Crystal & Symmetry & Functional & Result \\
\hline
CaAuF4 & I4/mcm & r²SCAN and HSE06 & electronic dielectric constant 2.65; ε$_{ionic}$ 3.95; refr. index 1.63; birefringence magnitude 0.086; below-bandgap Fresnel reflectance 0.057; electronic polarizability 7.16 Å³ per formula unit \\
Sr5P3F & P63/mcm & HSE & electronic dielectric constant 6.78; refr. index 2.60; birefringence magnitude 0.110; below-bandgap Fresnel reflectance 0.198; electronic polarizability 35.7 Å³ per formula unit \\
AgCoF$_{5}$ & C2/c & HSE & electronic dielectric constant 3.10; refr. index 1.76; birefringence magnitude 0.364; below-bandgap Fresnel reflectance 0.076; electronic polarizability 9.41 Å³ per formula unit \\
AlBS$_{3}$ & Cmc2$_{1}$ & r²SCAN and r²SCAN+rVV10 & electronic dielectric constant 5.54; ε$_{ionic}$ 2.81; refr. index 2.35; birefringence magnitude 0.320; below-bandgap Fresnel reflectance 0.163; electronic polarizability 12.0 Å³ per formula unit \\